## N2 Ti1 Zr1 (P-6m2, no. 187)
PBEsol results
density of electronic states g(E) within roughly 0.2 eV on either side of the Fermi level: 0.272 states/eV per atom

## Ag2 O4 Pb1 Pd1 (I-4m2, no. 119), 3 GPa
PBE results
density of electronic states g(E) within roughly 0.2 eV on either side of the Fermi level: 0.460 states/eV per atom

## Cr1 Hf2 N4 Ti1 (P2/m, no. 10), (100) biaxial strain, ε∥ = +3%, ε⊥ = 0
PBE results
density of electronic states g(E) within roughly 0.2 eV on either side of the Fermi level: 0.524 states/eV per atom
spin polarisation of the electronic states near the Fermi level: 6.28 %
largest atomic spin magnetic moment: 1.920 μ_B
half-trace of the in-plane stress tensor (compression negative): 15.78 GPa

## Bi2 Si1 Zn1 (R3m, no. 160)
PBE results
density of electronic states g(E) within roughly 0.2 eV on either side of the Fermi level: 0.265 states/eV per atom
Fermi-surface average of vF: 4.931 10⁵ m/s

## Li1 Ni1 Se1 Te1 (R3m, no. 160), 12 GPa
PW91 results
density of electronic states g(E) within roughly 0.2 eV on either side of the Fermi level: 0.498 states/eV per atom
Fermi-surface average of vF: 4.439 10⁵ m/s

## dyscrasite (Ag3Sb) (Pmm2, no. 25), uniaxial [001] strain of +1%
r²SCAN+rVV10 results
density of electronic states g(E) within roughly 0.2 eV on either side of the Fermi level: 0.268 states/eV per atom
Fermi-surface average of vF: 9.608 10⁵ m/s
strain energy per atom: 0.212 meV/atom
axial stress under uniaxial loading (tensile positive): 0.427 GPa

## NiPdSi2 (Pmc21)
PBE results
density of electronic states g(E) within roughly 0.2 eV on either side of the Fermi level: 0.290 states/eV per atom

## Ba2 Nb1 O6 Sn1 (P4/mmm, no. 123), -1.5% (001) biaxial strain
PBE results
remark: doubtful
density of electronic states g(E) within roughly 0.2 eV on either side of the Fermi level: 0.174 states/eV per atom
strain energy per atom: 6.720 meV/atom